SnGeSe2 (Pmc21) was studied in DFT-PBEsol, where its calculated energy band gap equals 0.6 eV.
Within HISS, La8Pt2Se2TeS3 (C2/m, no. 12) (-1.5% biaxial strain in the (100) plane) is found to have a mean atomic volume of 27 A^3/atom.
μ-Nb6Co7 (R-3m) (+2% uniaxial strain along [0001]) was studied in vdW-DF2, where its magnetic moment equals 0.0 μB per atom.
Within DFT (r2SCAN), In5N2Sb3 (Immm, no. 71) is found to have a calculated energy band gap of 0.0 eV.